According to r2SCAN meta-GGA, Al₂O₃-capped bcc Mo(110), thin cap generated by melt-quench (overlayer of 49 atoms/nm², configurational average (n = 2), 112 Å² surface supercell) (remark: a learned potential made the layer) has a mean Mo-Al bond length between added atoms and substrate of 2.87 Å and a mean Mo-O bond length between added atoms and substrate of 2.16 Å.